baddeleyite-type hafnium oxide, (Sn$_{Hf}$ + O$_{i}$) complex, charge -1, spin 1/2, about C1 symmetry, nucleus: Hf with 7 O at 2.04 to 2.25 Å, 3.19 Å from the atom with the most spin; DD-PBE0 on HSE06 geometries (remark: this charge is never the stable one); spin density integrated over the atom's Voronoi cell -0.006 electrons